When orthorhombic NaIn₂Cl₃ in Immm is calculated with HSE06 hybrid DFT, the formation energy is -1.2 eV/atom.
We ran HSE06 hybrid DFT on CrRh2Sn in I4/mmm and found that its largest spin moment on one atom is 3.376 μB.
When monoclinic ZrTaSn₂S₈ in P2/m (biaxial ε∥ = +2.4%, (100) plane) is calculated with rev-vdW-DF2, the volume is 23 Å³/atom.
When orthorhombic LiTlO in Pmmn is calculated with DFT (PBEsol), the bulk modulus is 33 GPa.
We ran r2SCAN meta-GGA on monoclinic Ba₂SrPbS₄ in P2/m (lattice parameters set to Ba₂SrCaS₄ values) and found that its elastic Debye temperature is 262.5 K.
When cubic TaIr₂ in Fd3̄m (lattice parameters set to TaCo₂ values) is calculated with PBEsol+SOC, the density of states within about 0.2 eV of the Fermi level is 0.763 states/eV per atom.
When CdSiH6 in R-3 is calculated with HSE06 hybrid DFT (remark: doubtful: it includes the strain energy of another functional's geometry), the formation energy is 0.2 eV/atom.
When AlB2N2P in P3m1 is calculated with HSE06 hybrid DFT (remark: doubtful: it includes the strain energy of another functional's geometry), the formation energy is -0.7 eV/atom.
When hexagonal NbAuMg in P6₃/mmc is calculated with PET-MAD-S 1.6 (machine-learned potential), the elastic constant C44 is 32.80 GPa, the Poisson's ratio (Hill average) is 0.324, the longitudinal speed of sound in a polycrystal is 4.211 km/s, the transverse speed of sound in a polycrystal is 2.149 km/s and the elastic Debye temperature is 275.5 K.
We ran PET-OMat-S+D3(BJ) (machine-learned potential) on trigonal Zr₃Pt₂NiGe₃ in P3m1 and found that its shear modulus (Hill average) is 65.61 GPa, its Young's modulus (Hill average) is 171.2 GPa, its elastic constant C11 is 234.2 GPa, its elastic constant C12 is 105.6 GPa, its elastic constant C13 is 96.91 GPa and its elastic constant C33 is 248.7 GPa.
We ran HSE06 hybrid DFT on monoclinic Mg₂ZnHgSSe₃ in Pm (pressurized to 1 GPa) and found that its mean electron effective mass is 0.15 m_e.
When tetragonal Y₄Pt₄GaSn in P4/mnc is calculated with OFR2 (remark: doubtful: it includes the strain energy of another functional's geometry), the formation energy is -1.1 eV/atom.
When orthorhombic B₄P₃As in Amm2 is calculated with SevenNet-l3i5 (machine-learned potential), the lowest optical phonon at the zone centre (negative if imaginary) is 136.3 cm⁻¹.
When Ca6MoW3O18 in R3 is calculated with r2SCAN meta-GGA, the formation energy is -2.9 eV/atom.
We ran r2SCAN meta-GGA on orthorhombic MgHg₄Zn₂Te₇ in Imm2 and found that its lattice constant a is 4.533 Å, its lattice constant b is 4.539 Å, its lattice constant c is 45.16 Å, its density is 6.615 g/cm³ and its mean distance to the nearest neighbour is 2.760 Å.
When orthorhombic Ag₂CoGeSe₄ in Pmn2₁ (↑↓↑↓ spin order) is calculated with DFT-LDA (remark: doubtful: this method may have relaxed the cell to another structure than the given one), the net magnetic moment is 0.0 μB/atom.
We ran DFT-LDA on trigonal Cd₂Zn₂Se₃Te in P3m1 (remark: doubtful: it includes the strain energy of another functional's geometry) and found that its formation energy is -0.4 eV/atom.
We ran DFT (PBEsol) on tetragonal Y₂BiO₂ in I4/mmm (+3.6% [100] uniaxial strain, lateral dimensions fixed) and found that its density of states within about 0.2 eV of the Fermi level is 0.128 states/eV per atom and its uniaxial stress, positive in tension is 4.494 GPa.
We ran DFT (PBEsol) on monoclinic Eu₃Zn₆Al₃SiGe₂ in C2 and found that its density is 6.641 g/cm³, its mean distance to the nearest neighbour is 2.592 Å, its lattice constant a is 5.808 Å, its lattice constant b is 10.88 Å, its lattice constant c is 9.165 Å and its β of the conventional cell is 107.8 °.
When tetragonal Ca₂ScPt₇P₃ in I4̄m2 is calculated with optB86b-vdW (remark: doubtful: it includes the strain energy of another functional's geometry), the formation energy is -1.1 eV/atom.
When rhombohedral Zn₄Hg₃Se₃Te₄ in R3m (biaxially strained by +2% in the (0001) plane, cell otherwise fixed) is calculated with DFT (PBEsol), the energy relative to the unstrained cell is 6.903 meV/atom and the mean in-plane stress, positive in tension is 1.966 GPa.
We ran LDA (VWN) on tetragonal TlInTe₂ and found that its calculated smallest direct gap is 0.626 eV.
We ran HSE06+D3(BJ) on orthorhombic C₁₃H₆F₄O₄Te in P2₁2₁2₁ and found that its volume is 12 Å³/atom.
We ran HSE06 hybrid DFT on tetragonal Tl₂NbSCl₅ in I4mm and found that its calculated band gap is 2.9 eV.